| Compound | Space group | System | lab value | Method | Remark | Result |
|---|---|---|---|---|---|---|
| ordered Si<sub>0.5</sub>Sn<sub>0.5</sub> | No. 119 | - | - | DFT-r2SCAN | - | density of electronic states g(E) within roughly 0.4 eV on either side of the Fermi level 0.074 states/eV per atom |
| PtGeSb | P21/c | (001) surface, 5.8 Å film | - | DFT-HSE06 | doubtful: it includes the strain energy of another functional's geometry | γ<sub>surf</sub> 0.75 J/m2 |
| La4SnSbSe2 | P2/m | neutral La vacancy (next to 1 Sb, 3 Se and 2 Sn), 32-atom cell, from the pure elements | - | MACE-MPA-0 (machine-learned potential) | - | defect formation energy 3.25 eV |
| Nb<sub>2</sub>MoSe<sub>2</sub>Te<sub>4</sub> | No. 156 | Bi on the Te site (site 3 of 4), 1 of 16 replaced | - | DFT-HSE06 | doubtful: the cells may differ in a second way, such as a distortion that only some of them made, so their differences needn't come from the stated change | density of electronic states g(E) within roughly 0.4 eV on either side of the Fermi level 0.453 states/eV per atom |
| Ce4Rh12Si | Im-3m | neutral Rh vacancy (12-fold site), 34-atom cell, from the pure elements | - | N12 | doubtful: it includes the strain energy of another functional's geometry | defect formation energy 1.66 eV |
| (010) Ca<sub>3</sub>Pd<sub>4</sub>Sn<sub>2</sub> surface | No. 12 | 6.8 Å thin film | - | HISS | - | calculated E<sub>gap</sub> 0.00 eV |
| Sc2PN | P4/mmm | - | - | DFT-PBEsol | - | density of electronic states g(E) within roughly 0.4 eV on either side of the Fermi level 0.098 states/eV per atom; G<sub>H</sub> 95.73 GPa; E<sub>Hill</sub> 231.4 GPa; mixing enthalpy with respect to Fm-3m ScN and Fm-3m ScP 404.4 meV atom⁻¹; VRH Poisson's ratio 0.209; longitudinal sound velocity v<sub>l</sub> (polycrystalline) 8.295 km s⁻¹ |
| (11-20) LaGa<sub>2</sub>Ge<sub>2</sub> surface | No. 164 | 8.8 Å thin film | - | r2SCAN+SOC | doubtful: it includes the strain energy of another functional's geometry | γ<sub>surf</sub> 0.83 J/m2 |
| Ti<sub>3</sub>VC<sub>3</sub> | No. 63 | neutral missing Ti atom (site 2 of 2), 28-site supercell | - | DFT-r2SCAN | doubtful: the average over energy may be far from the value at the Fermi level itself, and can even change the other way | density of electronic states g(E) within roughly 0.4 eV on either side of the Fermi level 0.498 states/eV per atom |
| Na<sub>2</sub>SnBr<sub>4</sub> | No. 65 | Pb on the Sn site, 1 of 4 replaced | - | DFT-HSE06 | - | calculated max. energy gap near E<sub>F</sub> 3.404 eV; calculated gap between the highest occupied and lowest unoccupied levels 3.404 eV |
| Cd3Se2Te | I-4m2 | neutral Te interstitial, 30-atom cell, from the pure elements | - | DFT-r2SCAN | - | defect formation energy 1.75 eV |
| V<sub>2</sub>Te | No. 129 | I on the Te site, 1 of 8 replaced | - | HSE06+D3(BJ) | - | substitution energy E<sub>sub</sub> 0.69 eV |
| beta-Ga<sub>2</sub>Se<sub>3</sub> | No. 9 | - | band gap 2.04 eV (β, 77 K, indirect, electroabsorption) | DFT-HSE06 | - | calculated max. energy gap near E<sub>F</sub> 2.140 eV; calculated gap between the highest occupied and lowest unoccupied levels 2.140 eV |
| SnGe<sub>6</sub>Se<sub>2</sub>S<sub>3</sub>Te<sub>2</sub> | No. 44 | - | - | DFT-r2SCAN | doubtful: the gap is so narrow that the bands may be crossed or inverted | calculated E<sub>gap</sub> 0.06 eV |
| LiBa<sub>2</sub>AlS<sub>4</sub> | No. 11 | - | - | DFT-HSE06 | - | V/N 24.9 Å^3/atom |
| MgHf<sub>4</sub>TiNi<sub>6</sub> | No. 44 | - | - | MACE-MPA-0 (machine-learned potential) | - | V/N 15.6 Å^3/atom |
| Sc3Rh2Al | P4/mmm | - | - | DFT-PBEsol | doubtful | density of electronic states g(E) within roughly 0.2 eV on either side of the Fermi level 0.450 states/eV per atom |
| Sb<sub>2</sub>STe<sub>2</sub> | No. 6 | 2D sheet, 1L | - | r2SCAN+D3(BJ) | doubtful | conduction band minimum below the vacuum level 4.46 eV |
| Ni | - | neutral vacancy, vs. pure elements, 27 atoms/cell | Ni (fcc, Fm-3m): vacancy formation energy 1.79 eV | DFT-r2SCAN | - | defect formation energy 1.55 eV |
| A15 Nb<sub>3</sub>Rh | - | - | - | HSE03 | - | density of electronic states g(E) within roughly 0.4 eV on either side of the Fermi level 0.634 states/eV per atom |
| ordered In<sub>0.5</sub>Ga<sub>0.5</sub>Se<sub>0.25</sub>Te<sub>0.75</sub> | No. 156 | Cd on the In site (site 1 of 2), 1 of 8 replaced | - | rev-vdW-DF2 | doubtful: the moment doesn't fit the electron count, so bands are partly filled on this k-mesh | net spin magnetization integrated over the cell 0.679 μB; largest local magnetic moment (spin contribution) 0.034 μB |
| Ga3Al2PAs4 | Cm | (010) surface, 4.0 Å film | - | HISS+SOC | - | ionization potential 6.21 eV |
| ordered AlP<sub>0.25</sub>As<sub>0.75</sub> | No. 31 | Ti on the Al site (site 3 of 4), 1 of 16 replaced | - | DD-RSH-CAM | doubtful: the run may have ended in a false, metastable or unconverged electronic or spin state | calculated max. energy gap near E<sub>F</sub> 0.536 eV; calculated gap between the highest occupied and lowest unoccupied levels 0.000 eV |
| La<sub>5</sub>Ag<sub>3</sub> | No. 123 | Sr on the La site (next to 8 Ag and 6 La), 1 of 20 replaced | - | r2SCAN+SOC | - | density of electronic states g(E) within roughly 0.4 eV on either side of the Fermi level 1.099 states/eV per atom |
| ordered AcOBr<sub>0.5</sub>Cl<sub>0.5</sub> | No. 99 | - | - | DFT-HSE06 | - | calculated E<sub>gap</sub> 5.70 eV |
| (100) ScPd<sub>7</sub>Ga<sub>2</sub> surface | No. 139 | 4.0 Å thin film | - | DFT-PBEsol | - | E<sub>vac</sub> − E<sub>F</sub> 4.60 eV |
| GaSnBi | - | (110) film, about 12 Å thick | - | DFT-PBEsol | - | E<sub>vac</sub> − E<sub>F</sub> 4.05 eV |
| MnAgAl2 | P4/mmm | (110) surface, 5.9 Å film | - | DFT-r2SCAN | - | E<sub>vac</sub> − E<sub>F</sub> 4.58 eV |
| ordered Hf<sub>0.5</sub>Ti<sub>0.5</sub>S<sub>0.5</sub>Se<sub>1.5</sub> | No. 12 | 2D sheet, N = 2 layers | - | SOGGA | - | calculated E<sub>gap</sub> 0.00 eV |
| Pt2ZnGa2 | - | (100) film, about 14 Å thick (on the ordered crystal's own axes) | - | DFT (LDA) | - | calculated E<sub>gap</sub> 0.00 eV |
| SrRuGa | - | (101)-oriented slab, slab thickness of about 8 Å, indexed in the ordered cell, Ga atoms nearest the surface replaced with Al | - | DFT-r2SCAN | - | E<sub>vac</sub> − E<sub>F</sub> 3.72 eV |
| Ba<sub>4</sub>CaMg<sub>3</sub>Ge<sub>4</sub> | No. 6 | - | - | DFT (LDA) | doubtful: it includes the strain energy of another functional's geometry | heat of formation -0.63 eV atom⁻¹ |